Ni-Ga-Al compound Ni2Ga2Al in P-3m1, biaxially strained by -1% in the (0001) plane by hybrid DFT (HSE06) => volume per atom 13.3 Å³ per atom